DFT results

orthorhombic hafnium aluminum nitride (Hf₄AlN₂) (space group Cmcm) by r²SCAN → G 106 GPa, Young's modulus (Y) 267 GPa
orthorhombic intermetallic AuAl (space group Pnma) by LDA → net spin moment 0.00 Bohr magnetons per atom
tetragonal intermetallic TiNbTc (space group I4mm) by r²SCAN → ρ 8.24 g/cm³, formation energy ΔEcp relative to the most competing phases -7 meV atom⁻¹, cohesive energy (E_coh) 6.17 eV atom⁻¹, total density of states (TDOS) at EF 0.79 per eV per atom
hexagonal ordered B₂Se₁.₅S₁.₅ (space group P6̄2c) by optB86b-vdW → formation energy from the elements -0.21 eV atom⁻¹